{"formula": "ordered ZnS0.5Se0.5", "sg": "No. 160", "case": "neutral Zn vacancy (VZn) (next to 3 S and 1 Se), 28-atom simulation cell, with respect to the elemental phases", "xc": "PBE+D3", "remark": "doubtful: it includes the strain energy of another functional's geometry", "E_f [eV]": 3.6}
{"formula": "ordered AlAs0.5Sb0.5", "sg": "No. 160", "case": "neutral Al vacancy (VAl) (next to 1 As and 3 Sb), 28-atom simulation cell, with respect to the elemental phases", "xc": "PET-OMat-S (machine-learned potential)", "E_f [eV]": 2.3}